gaseous Ti(SMe)4⁻, doublet, anion of: tetrakis(methanethiolato)titanium by ωB97X-D3(BJ) -> shortest center-to-ligand Ti-S distance 2.340 Å, maximum Ti–S distance (central atom to ligand) 2.362 Å, minimum S-Ti-S angle 107 deg, largest S–Ti–S bond angle 113 deg
gaseous [Ti(SH)4]2 by PBE0-D3(BJ) -> shortest Ti–S bond distance between the central atom and a ligand 2.285 Å, max. Ti-S bond length (central atom to ligand) 2.865 Å, intrinsic atomic orbital charge on the central Ti 1.00 e, net atomic charge of the central titanium atom by Bader partitioning 1.88 e, intramolecular distance between the two central atoms 3.263 Å